Formula & Symmetry & Functional & Remark & Mixing enthalpy with respect to P21/m Y$_{2}$O$_{3}$ and P21/m In$_{2}$O$_{3}$ [meV/atom] \\
\hline
YIn$_{3}$O$_{6}$ & Pm & revTPSS & doubtful: it includes the strain energy of another functional's geometry & 3.611 \\